compound & symmetry & system & theory & remark & result \\
\hline
reactant complex of the gas-phase reaction HfCpCl3 + SiH(NH2)3 → HfHCpCl2 + SiCl(NH2)3 & - & singlet; second reactant: a molecular model of a hydride on nitride; surface modeled: silicon nitride & PBE0-D3(BJ)//ωB97X-D3(BJ) & not checked against measurements & H − H(separated reactants) at 298 K -66.5 kJ/mol \\
HF-mediated Ga–P bond scission in the GaP model cluster Ga(OH)$_{2}$(H$_{2}$O)-PH$_{2}$ in water & - & 3 additional explicit waters, etchant concentration 1 mol/L, via initial coordination of the entering group to the metal & LC-ωPBE-D3(BJ)/SMD//B3LYP-D4 & this method missed its lab check; includes the metal's uptake of water; the metal may hold too few waters & complexation free energy at 25 °C (reactant complex minus separated reactants) -15.0 kJ/mol; Gibbs energy of the first transition state relative to the separated reactants (Ga-F forms, Ga-O breaks and 3 H transfers, 25 °C) 25.6 kJ/mol; Gibbs free energy of the first intermediate (bond intact, new non-water ligand on the metal) relative to the separated reactants at 25 °C -32.1 kJ/mol; ΔG‡(TS2, H transfer) measured from the separated reactants at 25 °C 30.8 kJ/mol; ΔG(IM2) relative to isolated reactants (bond unbroken, new metal-bound group other than H₂O, T = 25 °C) -15.4 kJ/mol; Gibbs free energy change from the separated reactants to the product complex at 25 °C -31.3 kJ/mol \\
polar orthorhombic Hf$_{0.5}$Zr$_{0.5}$O$_{2}$ (space group 29) with cation-site In at 12.5% and compensating O vacancies on 3.12% of the O sublattice & - & fully relaxed, one Hf$_{14}$Zr$_{14}$In$_{4}$O$_{62}$ SQS, uniform shift-across (SA) switching path through Pbcm, O passing through the cation planes & r2SCAN+rVV10 & - & transition-state volume per cation 33.35 Å3; computed band gap (at the transition state) 3.19 eV \\
Cu(111) (clean surface) & - & ordered monolayer of the sulfonic acid C10H5F17O3S (R-SO3H → RSO3* + ½ H2, R = 1H,1H,2H,2H-perfluorodecyl), molecular coverage 2.6 nm⁻², 1 per periodic cell & rev-vdW-DF2 & this kind of calculation missed its lab check & height of the monolayer's topmost atom above that of the uncoated surface, excluding hydrogen atoms 12.9 Å \\
HfRuP & P$\bar{6}$2m & r2SCAN-relaxed structure & LAK & - & areal ballistic conductance for transport normal to the (0001) plane 0.706 ×10¹⁵ S/m²; areal ballistic conductance for transport normal to the (10$\bar{1}$0) plane 0.280 ×10¹⁵ S/m²; areal ballistic conductance for transport normal to the (11$\bar{2}$0) plane 0.280 ×10¹⁵ S/m²; areal ballistic conductance for transport normal to the (10$\bar{1}$1) plane 0.619 ×10¹⁵ S/m² \\
product complex of the gas-phase ligand exchange Cu(acac)2 + SiH2Cl2 → CuH(acac) + SiHCl2OC(CH3)(CHC(CH3)(O)) & - & doublet; acac: acetylacetonate & PBE0-D3(BJ)//ωB97X-D3(BJ) & not checked against measurements & H − H(separated reactants) at 298 K -3.5 kJ/mol \\
amorphous InGaZnO$_{4}$ & - & O atom (neighbours Ga at 1.88 Å (which has 4 O), Zn at 1.99 Å (4 O), Zn at 2.11 Å (4 O), In at 2.26 Å (5 O); 1.75 Å from the defect) at an O vacancy (charge +2; the missing O was bonded to 1 In and 2 Zn; nearest metals In at 2.2 Å, Zn at 2.4 Å, Zn at 2.5 Å, Ga at 2.7 Å and Ga at 2.8 Å) & r2SCAN & not checked against measurements; a learned potential made the glass; without the cell's charged background, about 0.2 eV higher per unit of positive charge; with the core hole its sign may differ & O 1s binding energy shift without final-state effects, relative to the O average in the defect-free film 0.88 eV; initial-state O 1s core-level shift (CLS) from the same atom's binding energy in the pristine structure 0.66 eV \\
CaZrO$_{3}$ perovskite & - & coherently strained (001) film, biaxial ε$_{∥}$ = +2%, P21/m symmetry & HSE06 on r2SCAN+rVV10 geometries & not checked against measurements & computed band gap 5.63 eV \\
wurtzite ZnO co-doped with Na (4.17% of cation sites) and Al (4.17% of cation sites) & - & fully relaxed Zn$_{44}$Na$_{2}$Al$_{2}$O$_{48}$ supercell, one special quasi-random structure & r2SCAN & not checked against measurements & static dielectric constant perpendicular to c at fixed strain 8.56; static dielectric tensor component ε$_{33}$ at fixed strain 9.45 \\
wurtzite ZnO & P63mc & Si on O's site & HSE06 & a further charge may be stable & maximum stable charge state, q$_{max}$ 4 e; lowest stable charge state 0.00 e \\
Si(111), with one H on each top Si atom & - & etch step (*Si)GeHCl2 → *SiH + GeCl2(g) (GeCl2 leaving), 1.15 nm² cell & HSE06-D3(BJ)//r2SCAN+rVV10 & its k-points omit Γ, so the gap may be too wide & computed pre-reaction bandgap of the thin slab with surface states 1.85 eV; slab HOMO energy vs. vacuum before the reaction step -5.78 eV; lowest unoccupied level of the slab relative to the vacuum level before reaction -3.93 eV; computed thin-slab energy gap at the reaction saddle point, taking surface states into account 1.83 eV; computed HOMO–LUMO gap of the thin slab after the step (including surface states, any gaseous product removed) 1.85 eV; highest occupied eigenvalue of the reacted slab, referenced to the vacuum level, with no gas-phase products present -5.30 eV \\
amorphous In-Ga-Zn oxide (In:Ga:Zn = 3:1:2) & - & O atom (bonded to 1 In, 1 Ga and 2 Zn at 1.85 to 2.54 Å), defect-free, quenched sample 7 & r2SCAN & such values missed their lab check; a learned potential made the glass & ¹⁷O quadrupole coupling constant (C_Q) 3.62 MHz; asymmetry parameter of the nuclear quadrupole interaction 0.51 \\
t-Hf$_{0.75}$Zr$_{0.25}$O$_{2}$ (space group P42/nmc) with uncompensated vacancies on 1.56% of the O sublattice & - & fully relaxed Hf$_{24}$Zr$_{8}$O$_{63}$ supercell, one special quasi-random structure & r2SCAN+rVV10 & this method missed its lab check; functionals disagree widely & ε$_{r}$^S (static, mean) 68.8; smallest principal value of ε$_{r}$^S (static) 17.4; intermediate principal static dielectric constant at constant strain 92.6; highest principal static relative permittivity at constant strain 96.3 \\
F atom loss from gaseous SiFCl$_{2}$Br to form SiCl$_{2}$Br & - & - & PBE0-D3(BJ)//ωB97X-D3(BJ) & not checked against measurements & dissociation energy at 0 K 6.25 eV \\
free-standing (210) slab of antipolar orthorhombic (Pbca) Hf$_{0.5}$Zr$_{0.5}$O$_{2}$ with 5 cation layers & - & indices in the a, b, c = 10.0, 5.2, 5.1 Å setting, Hf/Zr alternating plane by plane, adsorbate-free & r2SCAN+rVV10 & not checked against measurements & vertical distance from cation layer 1 to cation layer 2, counted from the face where the vacuum level is higher 1.850 Å; vertical distance from cation layer 2 to cation layer 3, counted from the face where the vacuum level is higher 1.619 Å; vertical distance from cation layer 3 to cation layer 4, counted from the face where the vacuum level is higher 2.181 Å; vertical distance from cation layer 4 to cation layer 5, counted from the face where the vacuum level is higher 1.311 Å \\
free pair of neutral helium and cadmium atoms & - & most stable electronic state found, E = 0 for the dissociated atoms & scalar-relativistic Hartree-Fock & not checked against measurements & energy relative to the separated atoms at R = 1.3 Å 7.292 eV; energy relative to the separated atoms at R = 1.4 Å 5.203 eV; energy relative to the separated atoms at R = 1.5 Å 3.801 eV; energy relative to the separated atoms at R = 1.6 Å 2.838 eV; energy relative to the separated atoms at R = 1.8 Å 1.666 eV; energy relative to the separated atoms at R = 2 Å 1.023 eV \\
CH$_{3}$Cl on Si-terminated Mo$_{3}$Si(110) & - & - & optB88-vdW//rev-vdW-DF2 & the same calculation in rev-vdW-DF2 missed its lab check on binding energies & harmonic Gibbs free energy of adsorption at 10 Pa and 200 °C 0.56 eV; harmonic Gibbs free energy of adsorption at 10 Pa and 300 °C 0.78 eV; harmonic Gibbs free energy of adsorption at 10 Pa and 400 °C 0.99 eV \\
gas-phase dissociative ionization e⁻ + GaMe2(tBu) → GaMe2 + tBu⁺ + 2 e⁻ & - & - & PBE0-D3(BJ)//ωB97X-D3(BJ) & not checked against measurements & 0 K thermochemical limit for the reaction 9.29 eV \\
CaCu$_{2}$Ge$_{2}$ & I4/mmm & (110)-oriented single crystal, current direction [1$\bar{1}$0], completely diffuse boundary scattering at the surfaces & r2SCAN + a Boltzmann size-effect model & not checked against measurements; its bulk resistivity comes from a calculation that missed its lab check & electrical resistivity at T = 295 K for a square cross-section interconnect line with 5 nm width 40.1 μΩ cm; electrical resistivity at T = 295 K for a square cross-section interconnect line with 10 nm width 25.8 μΩ cm; electrical resistivity at T = 295 K for a square cross-section interconnect line with 20 nm width 18.6 μΩ cm \\
P_Se defect in a free-standing InSe monolayer & - & - & rev-vdW-DF2 & not checked against measurements & formation energy when neutral (from black P and solid Se) 1.85 eV \\
porous OSG low-k dielectric (SiCOH) with Si:CH3 = 3:2 (represented by Si$_{27}$C$_{18}$O$_{45}$H$_{54}$) & - & reaction Si-CH3 + HF → Si-F + CH4 of one molecule with one Si-CH3 bond, scission of a representative 1.83 Å bond, with 3 O and 1 C around the attacked silicon and 3 H and 1 Si around the leaving carbon, whose other bonds lie 110°, 110° and 112° from it & rev-vdW-DF2 on r2SCAN+rVV10 geometries & barely checked against measurements; the glass is a bond-switching model; probably about 0.2 eV too low, to judge by coupled cluster on molecules & energy of the transition state with respect to the separated reactants (free molecule and glass) 1.44 eV; E$_{act}$ with respect to the molecule's most favorable state next to the bond 1.85 eV \\
8 O atoms per nm² between two CsCl-type RhAl(110) crystals & - & sequence from the lowest layer up, close-packed atomic rows parallel to each other & PBEsol & the same calculation in r2SCAN missed its lab check; an idealized interface; the parted faces rebuild; a lower structure may exist & minimum work of separation 2.58 J/m^2 \\
wurtzite-type AlN with lanthanum substituted on 8.33% of the cation sites & - & stress-free, Al$_{44}$La$_{4}$N$_{48}$ SQS supercell, one configuration, monodomain & r2SCAN & the same calculation in r2SCAN+rVV10 missed its lab check & d33 piezoelectric coefficient 5.9 pm/V; d31 piezoelectric coefficient -2.5 pm/V; d15 piezoelectric coefficient -4.3 pm/V; d33,f (clamped film, along c) 4.31 pm/V \\
α-cristobalite SiO$_{2}$(101) with a single-silanol density of 4.9 nm⁻² & - & band of the antisymmetric Ga-C stretch of CH3 bonded to Ga (one mode per cell) at the reacting site after the step O-H* + GaMe3 → O-GaMe2* + CH4, A$_{cell}$ = 1.6 nm² & rev-vdW-DF2 & the product may have lower forms & d$_{avg}$ of the bonds involved in the stretching mode 1.956 Å \\
C2* decomposition to 2 C* over CoSi(100) with mixed Co–Si termination & - & - & harmonic transition-state theory on RPBE//rev-vdW-DF2 & the surface itself rearranges & log10 k$_{f}$(200 °C) in s⁻¹ -13.2; log10 k$_{f}$(300 °C) in s⁻¹ -8.6; log10 k$_{f}$(400 °C) in s⁻¹ -5.4; log10 k$_{b}$ (s⁻¹ per site, unit coverages) at 300 °C 5.9 \\
D022 Al3Ti(112) with one adsorbed N atom per cell & - & slab supercell with a 110 Å² surface area per side & PBEsol + Boltzmann transport & the same calculation in r2SCAN missed its lab check on pure metals & drift-momentum loss fraction 1 − p on electron scattering (specular = 0) 0.883; dρ/d(1/t) per surface in the thick-film limit, averaged over transport directions 22.26 μΩ cm nm; excess resistivity × film thickness per surface, thick-film limit, for current flow along [11$\bar{1}$] 25.83 μΩ cm nm; excess resistivity × film thickness per surface, thick-film limit, for current flow along [1$\bar{1}$0] 18.71 μΩ cm nm; non-specular (diffuse) scattering cross section per defect 18.5 Å²; added resistivity × thickness versus the clean surface, scaled to one defect per nm² 4.68 μΩ cm nm \\
polar orthorhombic HfO$_{2}$ (space group 29) with cation-site Sr at 3.12% and compensating O vacancies on 1.56% of the O sublattice & - & (001) film, ε$_{xx}$ = ε$_{yy}$ = 0%, single SQS cell (Hf$_{31}$SrO$_{63}$), lowest unconstrained switching pathway found, 32 f.u. switched & r2SCAN+rVV10 & not checked against measurements & polarization reversal barrier 36.0 meV per formula unit \\
amorphous InGaZnO_x (In/Ga/Zn molar ratio 4/2/3) & - & O atom (bonded to 1 In, 2 Ga and 1 Zn; 3.00 Å from the defect) at an O vacancy (charge +2; the missing O was bonded to 1 In, 1 Ga and 1 Zn; nearest metals Zn at 2.0 Å, Ga at 2.5 Å, In at 2.5 Å, Zn at 3.2 Å and Ga at 3.6 Å) & HSE06 on r2SCAN geometries & such values missed their lab check; a learned potential made the glass & ¹⁷O quadrupole coupling constant (C_Q) -3.23 MHz \\
gaseous Ta(NtBu)H & - & name: (tert-butylimido)hydridotantalum & PBE0-D3(BJ)//ωB97X-D3(BJ) & not checked against measurements; a ground state's spin is unsure; lacks the spin-orbit correction & ionization energy without geometry relaxation 6.58 eV; IE_ad 6.48 eV; EA_vert 0.81 eV; adiabatic electron affinity 0.87 eV \\
Al$_{3}$Ta & I4/mmm & Ta_Al–Al_i complex, energetically most favorable configuration among those sampled, TiAl3 prototype, Strukturbericht D0_22 & PBEsol + dilute-defect thermodynamics with r2SCAN vibrations & not checked against measurements & log10 of the equilibrium defect concentration per lattice site at 400 °C in the stoichiometric crystal -39.4; log10 of the equilibrium defect concentration per lattice site at 400 °C with 0.2 at.% excess Al -45.9; log10 of the equilibrium defect concentration per lattice site at 400 °C with 0.2 at.% excess Ta -34.4 \\
β-Ga$_{2}$O$_{3}$ & - & N$_{\mathrm{O}}$–v$_{\mathrm{Ga}}$, charge +3, at a 4-fold site of Ga and a 3-fold site of O, C1 but nearly Cs symmetry, local vibrational mode: the 2nd highest of 3 & HSE06 at r2SCAN's lattice & its lab check passed, but had no case like this; the defect's name may not fit its relaxed structure & harmonic wavenumber ν̃ 1123 cm-1 \\
SiCl$_{3}$I_ads → SiCl$_{2}$I_ads + Cl_ads on silicon-terminated tetragonal WSi$_{2}$(112) & - & - & optB88-vdW//rev-vdW-DF2 & the same calculation in rev-vdW-DF2 missed its lab check & E$_{TS}$ − E$_{IS}$, with the adsorbed reactant as initial state 0.52 eV; E$_{TS}$ relative to the gas-phase reactant -0.11 eV \\